Computed values

| formula | space group | system | theory | remark | result |
|---|---|---|---|---|---|
| Cu1 O2 Zr4 | Cmcm | (010) face, slab: large | r²SCAN | - | r²SCAN adsorption energy of F -3.316 eV |
| O6 Sn1 Zr2 | C2/m | - | PBE0 | - | mean atomic volume 11 Å3/atom |
| Al1 In1 O6 Zn3 | R3m | - | r²SCAN | - | formation energy from the elements -2.1 eV per atom |
| Ag6 In1 Sr2 | P-3m1 | - | r²SCAN | - | mean atomic volume 23 Å3/atom |
| F2 N5 P1 S3 | R3m | - | HSE | - | calculated minimum direct energy gap 3.77 eV |
| C1 Sb3 Th5 | P6$_{3}$/mcm | (10-10) face | r²SCAN | - | work function Φ 3.6 eV |
| Ga4 La3 | Immm | - | r²SCAN | - | formation energy from the elements -0.7 eV per atom |
| Cu1 La3 Si2 | Pnma | no spin | r²SCAN+rVV10 | - | crystal density 5.87 g/cm³; cohesive energy of the solid 5.04 eV per atom; density of states at the Fermi energy 0.546 per eV per atom |
| HfZr4TiSi4 | P4/m | - | r²SCAN | - | crystal density 6.44 g/cm³; E$_{hull}$ (compound itself excluded from the hull) 14 meV per atom; cohesive energy of the solid 6.15 eV per atom; density of states at the Fermi energy 0.57 per eV per atom |
| TiV2O4 | C2/m | - | r²SCAN+rVV10 | - | formation energy from the elements -2.8 eV per atom |
| Ti3Nb2MoB4 | P2/m | - | r²SCAN | - | formation energy from the elements -0.7 eV per atom |
| Ag2 Si1 Te4 Zn1 | I-42m | - | r²SCAN+rVV10 | - | shear modulus 16 GPa; tensile modulus 43 GPa |
| Y8As4S3 | C2/m | - | r²SCAN | - | crystal density 5.05 g/cm³; E$_{hull}$ (compound itself excluded from the hull) 26 meV per atom; cohesive energy of the solid 5.44 eV per atom; density of states at the Fermi energy 0.45 per eV per atom |
| Cu11 Li1 Sc12 Se36 Sr12 | Imm2 | - | HSE | - | calculated band gap in the presence of spin-orbit coupling 1.49 eV |
| ZrP2O6F2 | P-3m1 | (0001) surface | r²SCAN+D4 | - | γ$_{surf}$ 0.1 J m⁻² |
| smirnite (Bi$_{2}$O$_{2}$(TeO$_{3}$)) | - | scheme: MBD-FI, parts: layers | HSE06 without dispersion (on r²SCAN+rVV10's structures) | - | exfoliation energy (HSE06, no vdW correction) 11.0 meV/Å^2 |
| Cu1 Ga3 La1 | I4mm | (110) face | r²SCAN | - | γ$_{surf}$ 1.2 J m⁻² |
| Sc2Co3Si5 | C2/c | - | r²SCAN | the magnetic order is undecided | largest local moment 0.46 μ_B; μ_0M_s 0.04 T; magnitude of the spin polarisation P at the Fermi energy 1 %; energy advantage of parallel spin alignment over the best alternative arrangement -3 meV per magnetic atom |
| In1 Se3 Si1 | P-31m | - | derived from a search for surface states (r²SCAN+rVV10) | - | surface band gap as a percentage of the bulk gap at the semi-local level 100 % |
| Cu1 Si1 Zr4 | P4/mcc | (100) face | r²SCAN | - | γ$_{surf}$ 1.8 J m⁻² |
| C6 N6 O3 | P6$_{3}$/m | - | r²SCAN+rVV10 | - | formation energy from the elements -0.2 eV per atom |
| La1 O4 Pd3 | Pm-3n | - | r²SCAN | - | formation energy from the elements -1.5 eV per atom |
| Co2TiIn | Fm-3m | - | r²SCAN | - | largest local moment 1.39 μ_B; μ_0M_s 0.00 T; magnitude of the spin polarisation P at the Fermi energy 0.00 %; energy advantage of parallel spin alignment over the best alternative arrangement -74 meV per magnetic atom |
| ScPd2In2 | P-3m1 | (11-20) surface | r²SCAN | - | work function Φ 4.0 eV |